Within PBEsol on HSE06 geometries, an In vacancy with added H (charge +1; spin moment 1 μB; 1.6 Å into the amorphous In3GaZn2O8 from the interface; nearest its centre are Zn at 1.1 Å, O at 1.6 Å and O at 2.0 Å) in a stack of all-amorphous Al2O3-on-In3GaZn2O8 stack (remark: atoms' shifts narrowly missed their lab check; one small model of the interface; the passivant doesn't stay bonded at the defect) is found to have an initial-state O 1s BE shift due to the defect for the atom with the 3rd highest of 3 distinct values 4.0 Å from its center of -0.50 eV, a defect-induced ΔEB(O 1s) (initial state, one atom 4.0 Å from the defect center, 2nd highest of 3 distinct values there) of 0.36 eV, a defect-induced initial-state O 1s binding-energy shift for one atom 4.0 Å from the defect center (highest value among 3 site types at that distance) of 0.46 eV, an O 1s ΔBE due to the defect (initial state, single atom, r = 4.3 Å from the defect centre) of -0.09 eV, an O 1s ΔBE due to the defect (initial state, single atom, r = 4.5 Å from the defect centre) of -0.24 eV and a Ga 2p ΔBE due to the defect (initial state, single atom, r = 5.0 Å from the defect centre) of 0.18 eV. Within PBEsol on HSE06 geometries, interstitial O (charge -2; 3.1 Å into the amorphous SiO2 from the SiO2/HfO2 interface nearest the channel's upper face; nearest its centre are O at 0.0 Å, Si at 1.6 Å and Si at 1.6 Å) in a stack of HfO2/SiO2/(001) Si heterostructure (remark: atoms' shifts narrowly missed their lab check; one small model of the interface; includes a wider rearrangement of the stack; atoms move off their sites) is found to have a defect-induced O 1s XPS binding energy shift in the initial-state approximation, averaged over the 2 atoms forming the higher-valued of 2 sets located 2.7 Å from the center of the defect of -0.07 eV, a Si 2p ΔBE due to the defect (initial state, single atom, r = 3.7 Å from the defect centre) of -0.28 eV, a Si 2p ΔBE due to the defect (initial state, single atom, r = 3.8 Å from the defect centre) of 0.04 eV, an initial-state contribution to the defect-induced O 1s binding-energy shift ΔEB of an individual atom 4.1 Å from the defect center (algebraically lower of 2 distinct shifts at that distance) of -0.30 eV, an initial-state O 1s core-electron binding energy shift (ΔCEBE) induced by the defect on one atom lying 4.1 Å from its centre, the higher in value of 2 classes at that radius of -0.11 eV and an initial-state contribution to the defect-induced O 1s binding-energy shift ΔEB of an individual atom 4.2 Å from the defect center (algebraically lower of 2 distinct shifts at that distance) of -0.35 eV. Within PBEsol on HSE06 geometries, an O vacancy with added N (charge -1; 2.2 Å into the amorphous InGaZnO4 from the interface; nearest its centre are N at 0.0 Å, Ga at 1.9 Å and Zn at 2.0 Å) in a stack of amorphous SiO2 on amorphous InGaZnO4 (model 2) (remark: atoms' shifts narrowly missed their lab check; one small model of the interface; includes a wider rearrangement of the stack) is found to have an initial-state contribution to the defect-induced O 1s binding-energy shift ΔEB of an individual atom 3.0 Å from the defect center (algebraically lower of 2 distinct shifts at that distance) of -0.51 eV, an initial-state O 1s core-electron binding energy shift (ΔCEBE) induced by the defect on one atom lying 3.0 Å from its centre, the higher in value of 2 classes at that radius of -0.14 eV, an O 1s ΔBE due to the defect (initial state, single atom, r = 3.1 Å from the defect centre) of -0.33 eV, an initial-state contribution to the defect-induced O 1s binding-energy shift ΔEB of an individual atom 3.2 Å from the defect center (algebraically lower of 2 distinct shifts at that distance) of -0.40 eV, an initial-state O 1s core-electron binding energy shift (ΔCEBE) induced by the defect on one atom lying 3.2 Å from its centre, the higher in value of 2 classes at that radius of -0.16 eV and a Ga 2p ΔBE due to the defect (initial state, single atom, r = 3.3 Å from the defect centre) of -0.28 eV. Interstitial O (charge -2; 2.2 Å into the amorphous InGaZn4O7 from the interface; nearest its centre are O at 0.0 Å, In at 2.1 Å and In at 2.1 Å) in a stack of all-amorphous Al2O3-on-InGaZn4O7 stack was studied in PBEsol on HSE06 geometries (remark: atoms' shifts narrowly missed their lab check; one small model of the interface; includes a wider rearrangement of the stack), where its O 1s ΔBE due to the defect (initial state, single atom, r = 3.2 Å from the defect centre) equals -0.27 eV, its O 1s ΔBE due to the defect (initial state, single atom, r = 3.3 Å from the defect centre) equals -0.70 eV, its O 1s ΔBE due to the defect (initial state, single atom, r = 3.4 Å from the defect centre) equals -1.03 eV and its O 1s ΔBE due to the defect (initial state, single atom, r = 3.8 Å from the defect centre) equals -0.32 eV.